| Formula | Symmetry | System | Functional | Remark | Result |
|---|---|---|---|---|---|
| monoclinic hafnium oxide | - | P-on-Hf substitution, q = +1 | r2SCAN | - | QTAIM charge of a single O atom 3.4 Å away from the defect centre -1.29 e; average net Bader charge of 3 hafnium atoms at a distance of 3.5 Å from the defect centre 2.65 e; average net Bader charge of 2 oxygen atoms at a distance of 3.5 Å from the defect centre -1.29 e; QTAIM charge of a single Hf atom 4.0 Å away from the defect centre 2.61 e |
| amorphous Al2O3 with 7.2 OH per nm² | - | surface O atom (bonded to H and 2 Al; donating an H bond to O; 2.5 Å below the adsorbate-free surface's top heavy atom) beside intact adsorbed InMe3, coverage 0.90 per nm² | r²SCAN on r²SCAN+rVV10 geometries | one small patch, and a learned potential made the glass; the surface is metastable, as it has a lower form; at best metastable, as a reacted form is lower; a bond of the surface opens | Bader atomic charge q(O) in the electronic ground state -1.58 e; Bader charge of O with the core hole (hole charge included) -0.92 e |
| InGaZnO$_{4}$ (IGZO) | P2/m, No. 10 | Mg-on-Zn substitution adjacent to a H interstitial defect, row-ordered Ga/Zn, charge state +1 | r2SCAN | - | QTAIM charge of a single O atom 2.8 Å away from the defect centre -1.34 e; QTAIM charge of a single O atom 2.9 Å away from the defect centre -1.29 e; QTAIM charge of a single In atom 3.0 Å away from the defect centre 1.91 e; QTAIM charge of a single O atom 3.0 Å away from the defect centre -1.31 e; QTAIM charge of a single Ga atom 3.3 Å away from the defect centre 1.89 e; average net Bader charge of 2 oxygen atoms at a distance of 3.6 Å from the defect centre -1.30 e |
| (101) face of alpha-cristobalite SiO$_{2}$ carrying 4.9 hydroxyls per square nanometre as single silanols | - | surface O atom (bonded to H and Si, and to Hf of the adsorbate; level with the adsorbate-free surface's top heavy atom) beside the adsorbed product of the step O-Hf(C5H5)(NMe2)2* + NH3 → O-Hf(NH2)(NMe2)2* + CpH (earlier: HfCp(NMe2)3 binds at O-H and loses NMe2 as HNMe2), surface concentration Γ = 0.61 nm⁻² | r²SCAN on r²SCAN+rVV10 geometries | the product may have lower forms | Bader atomic charge q(O) in the electronic ground state -1.49 e; Bader charge of O with the core hole (hole charge included) -0.92 e |